DFT results

Cu(111) surface, no adsorbates or surface termination groups, reaction F* + BF2* → BF3 (ligand's removal by a reducing agent's fragment; following BF3 → BF2* + F*; the grafted B is bonded to two Cu of the surface), 0.88 nm² cell
functional: rev-vdW-DF2//r²SCAN+rVV10
remark: not checked against measurements
reaction energy to the separated products: -1.20 eV
reaction energy to the adsorbed products, before desorption: -1.36 eV
E_des (product): 0.16 eV

clean InAs(001) β2(2×4), reaction Sb(CH3)3(g) → Sb(CH3)2* + CH3* (dissociative adsorption) at the two atoms of one dimer (bare As and bare As), the dimer is a top one, 2.96 nm² cell
functional: HSE06-D3(BJ)//r²SCAN+rVV10
remark: not checked against measurements
reaction energy for the lowest-energy site found, from separated reactants to product: -0.65 eV

SiH2I2* → SiHI2* + H* on tetragonal WSi2(112), Si-terminated, 4.8 CH3 nm⁻² precoverage, 1.24 nm² cell
functional: RPBE//rev-vdW-DF2
remark: not checked against measurements; the surface itself rearranges; the layer rearranges into a higher form than its reference, and a lower one may exist
reaction energy for separately adsorbed reactants and products: 1.22 eV

CH2CHCC(ads) → CHCHCC(ads) + H(ads) on the Rh(100) surface
functional: r²SCAN+rVV10//rev-vdW-DF2
remark: not checked against measurements
reaction energy for separately adsorbed reactants and products: -0.14 eV